Calculated properties

C18H12ClN3O3 [P-1], at 2 gigapascals / r²SCAN+D3(BJ) / lowest zone-center optical phonon frequency (negative if imaginary): 24.94 cm-1
Pt2B [Pnnm], at 8 gigapascals / r2SCAN meta-GGA / density of states within about 0.2 eV of the Fermi energy: 0.216 states/eV per atom